AlCa$_{2}$O$_{6}$Ta (space group I4/m, tetragonal), pressure: 16 GPa | RPBE | electron effective mass 1.26 electron masses
Co$_{2}$NiPt (space group C2/m, monoclinic), +3.6% (001) biaxial strain | GGA-PBEsol (remark: doubtful) | energy relative to the unstrained cell 30.69 meV/atom
bismuth selenide (space group Pnma, orthorhombic), pressure: 3 GPa | GGA-PBEsol | calculated smallest direct gap 0.810 eV; vs experiment: Bi2Se3 (tetradymite, R-3m) at ambient pressure: band gap = 0.27 eV (298 K)
C$_{8}$PbSi$_{7}$ (space group Pm, monoclinic) | GFN1-xTB (tight binding) | hole mass (harmonic mean over directions) 1.749 m_e